We ran DFT-PBEsol on NbFeSn2O6 (space group P4/mmm) and found that its mean atomic volume is 12.2 Å³/atom.
When NiPdSi2 (space group Pmc21) (+1% (100) biaxial strain) is calculated with DFT-PBEsol, the mean atomic volume is 13.3 Å³/atom.
We ran SevenNet-0 (machine-learned potential) on NbTaLi2O6 (space group R-3) (uniaxially strained by +2% along [1-100]) and found that its mean atomic volume is 11.1 Å³/atom.
We ran DFT-PBE on FeSrCO2 (space group P4/mmm) (AFM stacking of FM (100) layers) and found that its mean atomic volume is 11.9 Å³/atom.
When Sn2AuLi (space group P-3m1) (uniaxially strained by -0.5% along [0001]) is calculated with TPSS, the mean atomic volume is 22.6 Å³/atom.
We ran MACE-MPA-0 (machine-learned potential) on NiTiSi4 (space group P2/c) and found that its mean atomic volume is 13.3 Å³/atom.
When Al2CS (space group R3m) (-2.4% (0001) biaxial strain) is calculated with MACE-MPA-0 (machine-learned potential), the mean atomic volume is 15.0 Å³/atom.
We ran MACE-MPA-0 (machine-learned potential) on MoTiN2 (space group P-3m1) (under 15 GPa) and found that its mean atomic volume is 9.6 Å³/atom.